Simulation summary

When a pair made of a Si vacancy and substitutional B on the Si site (V_Si–B_Si) in 4H-SiC (lowest-energy configuration for each charge state) is calculated with DD-r2SCAN (remark: the spin is unsure; the pair may not be bound; not checked against measurements), the ε(-/2-) − E_v is 1.96 eV, the d(E_T − E_V)/dp, -1/-2 level is -4 meV/GPa and the pressure dependence of the (-1/-2) level depth below E_C, d(E_C − E_T)/dP is 7 meV/GPa.